First-principles data

[DFT (r2SCAN)] silicon dioxide in I4/mcm, #140: theoretical density = 2.58 g/cc, E_hull (compound itself excluded from the hull) = 445 meV atom⁻¹, cohesive energy of the solid = 6.03 eV/atom [measured: SiO2 (hexagonal quartz-like): density = 2.65 g/cm³; SiO2 (phase not stated): cohesive energy = 1857 kJ/mol (atomisation enthalpy)]
[DFT (r2SCAN)] USiS in P4/nmm, #129: theoretical density = 8.14 g/cc, E_hull (compound itself excluded from the hull) = 52 meV atom⁻¹, cohesive energy of the solid = 5.52 eV/atom, density of states at the Fermi level = 1.02 per eV per atom [measured: density = 8.42 g/cm³ (tetragonal, calculated from X-ray cell)]
[DFT (r2SCAN)] TiMn2Ge2 in I4/mmm, #139: theoretical density = 6.72 g/cc, cohesive energy of the solid = 4.00 eV/atom, density of states at the Fermi level = 0.49 per eV per atom
[DFT (r2SCAN)] Zr4RhSi4 in C2/m, #12: theoretical density = 6.25 g/cc, E_hull (compound itself excluded from the hull) = -3 meV atom⁻¹, cohesive energy of the solid = 6.25 eV/atom, density of states at the Fermi level = 0.31 per eV per atom
[DFT (r2SCAN)] LiBaAuC4 in C2: theoretical density = 4.83 g/cc, E_hull (compound itself excluded from the hull) = 453 meV atom⁻¹, cohesive energy of the solid = 5.20 eV/atom
[r2SCAN+U] MgMn3Fe8O16 in Pm, #6: theoretical density = 4.83 g/cc, E_hull (compound itself excluded from the hull) = 6 meV atom⁻¹
[r2SCAN+rVV10] Ni2O(CN2) in P-6m2, #187: theoretical density = 5.17 g/cc, E_hull (compound itself excluded from the hull) = 55 meV atom⁻¹, cohesive energy of the solid = 5.36 eV/atom
[DFT (PBE)] antiperovskite Fe3ZnC: theoretical density = 7.61 g/cc, E_hull (compound itself excluded from the hull) = 14 meV atom⁻¹, cohesive energy of the solid = 4.74 eV/atom, density of states at the Fermi level = 0.79 per eV per atom